Ni3AuSn2 (space group P6/mmm, hexagonal), P6/mmm order with 33% unlike pairs by MACE-MPA-0 (machine-learned potential) → relative energy taking the P6/mmm atomic ordering with 67% unlike-species pairs as zero -49.88 meV/atom